Within PBEsol at r²SCAN's lattice, the O–O complex (Oᵢ–Oᵢ) in m-zirconia (C1-symmetric defect with net charge -2) is found to have a length of the defect's O-O bond of 1.433 Å.